Simulation summary

Crystal  Space group  Method  Other spins edge below the valence band top [eV]  Other spins edge above the conduction band bottom [eV]
C24H26CuO4  P-1, triclinic  r2SCAN+rVV10  0.27  0.90
scandium neptunium oxide (Sc6NpO12)  R-3, rhombohedral  r2SCAN+U  0.06  0.12
calcium nickel fluoride (CaNiF4)  C2/c, monoclinic  r2SCAN+U  0.09  0.98
MnNb(PO4)2  P2_1/m, monoclinic  r2SCAN+U  1.42  0.47
K2TlPuCl6  P21/c  r2SCAN+U  1.17  1.64
Ba7Bi(BO3)6  R-3, rhombohedral  r2SCAN meta-GGA  0.54  3.59
rubidium zinc cobalt oxide (Rb6ZnCoO5)  Cm, monoclinic  r2SCAN+U  0.16  0.21
bismuth copper ruthenium oxide (BiCu2RuO6)  C2/c, monoclinic  r2SCAN+U  0.55  0.00